Computed values

Task: estimate the r2SCAN meta-GGA result for Zr7In (Cmmm) (at 3 GPa).
Answer: density of states within about 0.2 eV of the Fermi energy 1.109 states/eV per atom

Q: What does TASK give for rutile-type TaO2?
A: The density of states within about 0.2 eV of the Fermi energy is 0.335 states/eV per atom.

Task: estimate the DFT (PBEsol) result for SrRhO3 (Imma).
Answer: density of states within about 0.2 eV of the Fermi energy 0.707 states/eV per atom, degree of spin polarisation around E_F -32.46 % and largest atomic spin magnetic moment 0.427 μ_B

Q: What does r2SCAN meta-GGA give for ScTaNi4Ga2 (P-6m2)?
A: The density of states within about 0.2 eV of the Fermi energy is 0.554 states/eV per atom.

Q: What does r2SCAN+rVV10 give for TiVSTe3 (P3m1) (on the lattice of TiTaSTe3)?
A: The density of states within about 0.2 eV of the Fermi energy is 0.579 states/eV per atom, the degree of spin polarisation around E_F is 52.17 % and the largest atomic spin magnetic moment is 1.726 μ_B.

Task: estimate the WC result for Fe2In (P-3m1).
Answer: density of states within about 0.2 eV of the Fermi energy 0.506 states/eV per atom, mean Fermi speed 4.864 10⁵ m/s, degree of spin polarisation around E_F -13.00 % and largest atomic spin magnetic moment 2.433 μ_B

Task: estimate the r2SCAN meta-GGA result for AlB2-type HfB2.
Answer: density of states within about 0.2 eV of the Fermi energy 0.090 states/eV per atom

Q: What does r2SCAN meta-GGA give for AuCu I (-0.8% uniaxial strain along [110])?
A: The density of states within about 0.2 eV of the Fermi energy is 0.287 states/eV per atom, the strain energy is 0.188 meV/atom and the σ (uniaxial, tension positive) is -0.565 GPa.

Q: What does HSEsol give for YRu3AlSb (P-6m2) (remark: doubtful)?
A: The density of states within about 0.2 eV of the Fermi energy is 0.496 states/eV per atom.

Q: What does r2SCAN meta-GGA give for Co4Ni5Pt (Amm2) (+3.6% shear strain between [100] and [001])?
A: The density of states within about 0.2 eV of the Fermi energy is 0.787 states/eV per atom, the degree of spin polarisation around E_F is -63.87 %, the largest atomic spin magnetic moment is 2.024 μ_B, the strain energy is 6.130 meV/atom and the shear stress component is 4.882 GPa.

Q: What does DFT-LDA give for Nb3Si2 (P4/mbm)?
A: The density of states within about 0.2 eV of the Fermi energy is 0.720 states/eV per atom.

Q: What does DFT-LDA give for TaWCSi (R3m)?
A: The density of states within about 0.2 eV of the Fermi energy is 0.732 states/eV per atom and the mean Fermi speed is 4.148 10⁵ m/s.

Task: estimate the SCAN result for ZrTaPt8 (Cmmm) (remark: doubtful: the k-mesh, or the interpolation on it, may be too coarse).
Answer: density of states within about 0.2 eV of the Fermi energy 1.140 states/eV per atom

Task: estimate the r2SCAN meta-GGA result for MoOBr2 (C2/m) (+3.6% biaxial strain in the (100) plane).
Answer: density of states within about 0.2 eV of the Fermi energy 0.423 states/eV per atom

Task: estimate the AM05 result for Hf2Ti4PdSb (Pm).
Answer: density of states within about 0.2 eV of the Fermi energy 1.011 states/eV per atom

Task: estimate the DFT (PBEsol) result for DyZnAl (P-62m).
Answer: density of states within about 0.2 eV of the Fermi energy 2.655 states/eV per atom, degree of spin polarisation around E_F -83.80 % and largest atomic spin magnetic moment 4.673 μ_B

Q: What does TM give for Pt2ZnGa2 (P-3m1)?
A: The density of states within about 0.2 eV of the Fermi energy is 0.288 states/eV per atom.

Q: What does r2SCAN meta-GGA give for Ni7GaAs2 (I4/mmm) (+2% biaxial strain in the (001) plane)?
A: The density of states within about 0.2 eV of the Fermi energy is 0.533 states/eV per atom, the strain energy is 4.418 meV/atom and the mean biaxial stress (tension positive) is 2.428 GPa.

Q: What does GAM give for SbGa2NAs2 (Imm2)?
A: The density of states within about 0.2 eV of the Fermi energy is 0.363 states/eV per atom.

Task: estimate the DFT (PBEsol) result for Nb4GaC2 (R-3m) (+2% uniaxial strain along [11-20]).
Answer: density of states within about 0.2 eV of the Fermi energy 0.414 states/eV per atom, strain energy 4.971 meV/atom and σ (uniaxial, tension positive) 5.493 GPa

Task: estimate the DFT (PBEsol) result for Ta2MoAs6 (C222).
Answer: density of states within about 0.2 eV of the Fermi energy 0.449 states/eV per atom

Task: estimate the r2SCAN meta-GGA result for La4GeAsSe2 (P2/m).
Answer: density of states within about 0.2 eV of the Fermi energy 0.277 states/eV per atom

Q: What does MS1 give for B1 InAs?
A: The density of states within about 0.2 eV of the Fermi energy is 0.555 states/eV per atom and the mean Fermi speed is 8.644 10⁵ m/s.

Q: What does vdW-DF-cx give for Mo2Ir3Zn (P4/mmm)?
A: The density of states within about 0.2 eV of the Fermi energy is 0.547 states/eV per atom.

Q: What does DFT (PBEsol) give for CdSrCrSnO6 (F-43m) (remark: doubtful: the average over energy may be far from the value at the Fermi level itself, and can even change the other way)?
A: The density of states within about 0.2 eV of the Fermi energy is 0.375 states/eV per atom.

Q: What does DFT (PBEsol) give for Nb2Ni5Al (Pmmm)?
A: The density of states within about 0.2 eV of the Fermi energy is 1.202 states/eV per atom.

Q: What does N12 give for NbCr2InB4 (Pmmm) (on the lattice of VCr2InB4)?
A: The density of states within about 0.2 eV of the Fermi energy is 0.493 states/eV per atom.

Task: estimate the HSE06 hybrid DFT result for CoPd4Ni2Ag (P4mm) (on the lattice of CoPd4Ni2Cu).
Answer: density of states within about 0.2 eV of the Fermi energy 0.374 states/eV per atom, degree of spin polarisation around E_F -48.41 % and largest atomic spin magnetic moment 2.401 μ_B

Task: estimate the DFT (PBEsol) result for BaSrTiRuO6 (F-43m) (+1.5% uniaxial strain along [111]).
Answer: density of states within about 0.2 eV of the Fermi energy 0.281 states/eV per atom, degree of spin polarisation around E_F -50.84 %, largest atomic spin magnetic moment 1.135 μ_B, strain energy 2.080 meV/atom and σ (uniaxial, tension positive) 3.664 GPa

Task: estimate the OFR2 result for orthorhombic perovskite SrMoO3 (Imma) (remark: doubtful).
Answer: density of states within about 0.2 eV of the Fermi energy 0.401 states/eV per atom

Task: estimate the DFT (PBEsol) result for Ni3Zn (I4/mmm).
Answer: density of states within about 0.2 eV of the Fermi energy 0.983 states/eV per atom, degree of spin polarisation around E_F -48.18 %, largest atomic spin magnetic moment 0.351 μ_B, E_MCA (positive: easy axis, negative: easy plane) -0.005 meV/atom, K_u -0.079 MJ/m³ and orbital moment of the most magnetic element 0.023 μ_B

Q: What does DFT-LDA give for LiGa6Al (P4/mmm) (at 10 GPa)?
A: The density of states within about 0.2 eV of the Fermi energy is 0.307 states/eV per atom.